According to r²SCAN-L, a two-dimensional (2D) nanosheet of SnH<sub>2</sub>F<sub>2</sub> [P2<sub>1</sub>] (layer number N = 1) (remark: doubtful) has a CBM effective mass of 1.77 m0.
At the EV93 level, a neutral In vacancy (site 7 of 7) in GaIn<sub>7</sub>Se<sub>8</sub> [P3m1] (simulation box of 48 atoms) (remark: doubtful) shows a total magnetic moment per cell of 0.336 Bohr magnetons and a highest spin moment of any atom of 0.020 Bohr magnetons.
At the HSE12s level, the Cu<sub>2</sub>NiMo(110) surface [P4mm] (7.3 Å slab) shows an electron work function of 4.12 eV.
At the PBEsol level, a Mo atom occupying a Ti lattice site (site 2 of 4) in AlCu<sub>3</sub>Ti<sub>4</sub> [P4mm] (1 of 16 replaced) shows a substitutional energy of 0.95 eV.
According to r²SCAN+SOC, the InCdAsS(11-20) surface [R3m] (12.7 Å slab) has an EA of 4.20 eV.
According to HSE06, an O atom occupying a C lattice site in Nb<sub>4</sub>C<sub>2</sub>SiGe [P-6m2] (1 of 8 replaced) has a density of states within about 0.4 eV of the Fermi energy of 0.307 states/eV per atom.
At the optPBE-vdW level, Bi<sub>2</sub>Ba<sub>2</sub>O<sub>2</sub>Te<sub>3</sub> [C2/m] (remark: doubtful: it includes the strain energy of another functional's geometry) shows a formation energy of -1.51 eV atom⁻¹.
According to r2SCAN, a neutral Y-on-Hf antisite in MgY2HfO6 [R3] (40-atom cell, from the pure elements) (remark: doubtful) has an E<sub>form</sub> of 3.73 eV.
At the LDA level, the (100) surface of YGe [Pnma] (11.8 Å film) shows an electron work function of 2.74 eV.
According to SG4, wurtzite indium antimonide has a theoretical HOMO-LUMO gap of 0.000 eV.
At the HSE06 level, a Ga atom occupying a Ge lattice site (site 2 of 3) in Mn<sub>6</sub>ZrGe<sub>6</sub> [P6/mmm] (16.7% Ga doping) shows a density of states within about 0.4 eV of the Fermi energy of 0.299 states/eV per atom, a spin polarisation near the Fermi level of -12.85 %, a total magnetic moment per cell of 22.6 Bohr magnetons and a highest spin moment of any atom of 4.033 Bohr magnetons.
According to PBEsol, the Al<sub>3</sub>AuLa<sub>3</sub>Si<sub>2</sub>(10-10) surface [P-62m] (6.2 Å slab) has an electron work function of 2.59 eV.
At the HSE06 level, Ge<sub>7</sub>S<sub>2</sub>SeTe<sub>4</sub> [Cm] shows a theoretical width of the largest electronic gap close to E<sub>F</sub> of 0.343 eV and a theoretical HOMO-LUMO gap of 0.343 eV.
According to SevenNet-0 (machine-learned potential), SnInCu<sub>2</sub> [Pmmn] (remark: without LO-TO splitting) has an ω<sub>max</sub>(Γ) of 218 cm^-1.
According to HSE12s, the (010) surface of Ca2Ni [Pnma] (9.9 Å film) has an electron work function of 2.92 eV.
According to HSE06, an As atom occupying a S lattice site (next to 1 Mg and 3 Zn) in Zn<sub>2</sub>MgS<sub>2</sub>Se [Cm] (1 of 12 replaced) has a theoretical width of the largest electronic gap close to E<sub>F</sub> of 1.830 eV, a theoretical HOMO-LUMO gap of 1.037 eV, a total magnetic moment per cell of 1 Bohr magnetons and a highest spin moment of any atom of 0.345 Bohr magnetons.
According to r2SCAN, a Co atom occupying a Mn lattice site in L12 Mn<sub>3</sub>Ge (1 of 24 replaced) has a density of states within about 0.4 eV of the Fermi energy of 0.718 states/eV per atom, a spin polarisation near the Fermi level of -30.51 %, a total magnetic moment per cell of 72.48 Bohr magnetons and a highest spin moment of any atom of 3.311 Bohr magnetons.
At the r2SCAN level, Ge substituting for Al in SrAl2S4 [Cccm] (1 in 12) shows a unit-cell edge length a of 5.979 Å, a cell length b of 10.55 Å, a lattice parameter c of 10.59 Å, a mean dopant-site bond length (CN = 4) of 2.389 Å and a ΔV/V (per-atom volumes) of 0.677 %.
According to r2SCAN, a S atom occupying a Br lattice site in VSnInBr<sub>6</sub> [P312] (1 of 18 replaced) has a unit-cell edge length a of 7.099 Å, a lattice parameter c of 6.715 Å, a mean nearest-neighbor distance d<sub>NN</sub> of the dopant site of 2.190 Å and a ΔV/V (per-atom volumes) of -2.826 %.
At the PBEsol level, Ag<sub>2</sub>RbCl<sub>3</sub> [Immm] shows a theoretical smallest direct gap of 2.045 eV.
At the PBEsol level, the (100) surface of Rh4CoNi5 [C2/m] (12.8 Å film) shows a theoretical E<sub>gap</sub> of 0.00 eV.
At the PBEsol level, Al<sub>2</sub>Ga<sub>2</sub>In<sub>2</sub>AsSb<sub>5</sub> [P1] shows an alloy formation enthalpy from the C2 parent compounds Ga<sub>4</sub>Al<sub>2</sub>AsSb<sub>5</sub> and In<sub>4</sub>Al<sub>2</sub>AsSb<sub>5</sub> of 7.733 meV atom⁻¹.
At the LDA level, a neutral Se vacancy in Zn<sub>3</sub>S<sub>2</sub>Se [P6<sub>3</sub>mc] (simulation box of 48 atoms) shows a theoretical width of the largest electronic gap close to E<sub>F</sub> of 1.228 eV and a theoretical HOMO-LUMO gap of 1.228 eV.
According to r2SCAN, a neutral S vacancy (next to 2 As) in a sheet of AsS<sub>2</sub> (30-atom cell, S-rich growth conditions) (remark: doubtful: it includes the strain energy of another functional's geometry) has an E<sub>form</sub> of 0.90 eV.
According to r²SCAN+SOC, the (110) surface of HfTaC2 [P4/nmm] (6.8 Å film) (remark: doubtful) has an electron work function of 3.43 eV.
At the optPBE-vdW level, the (100) surface of Rh3Ni [I4/mmm] (5.6 Å film) shows an electron work function of 5.15 eV.
At the rev-vdW-DF2 level, an Al atom occupying a Mg lattice site in ZnLa<sub>4</sub>Mg [P4/mmm] (1 of 4 replaced) shows a substitutional energy of -0.46 eV.
At the HSE12s level, the Al<sub>3</sub>GaBAs<sub>5</sub>(100) surface [Imm2] (7.7 Å slab) shows an EA of 4.37 eV.
At the PET-OMAD-S (machine-learned potential) level, Mg2Ge2PAs3 [P1] shows a mean atomic volume of 23.9 Å^3/atom.
At the HSE06 level, a neutral N interstitial defect in TaTi<sub>7</sub>C<sub>4</sub> [R3m] (24-atom supercell, elemental reference states) (remark: doubtful: it includes the strain energy of another functional's geometry) shows an E<sub>form</sub> of -3.99 eV.
At the PBEsol level, a neutral O vacancy in a sheet of VOF3 (40-atom cell, from the pure elements) shows an E<sub>form</sub> of 2.92 eV.
According to r²SCAN+SOC, the Sn<sub>3</sub>Pt<sub>2</sub>(10-11) surface [R-3c] (5.6 Å slab) (remark: doubtful: it includes the strain energy of another functional's geometry) has an E<sub>surf</sub> of 0.78 J/m².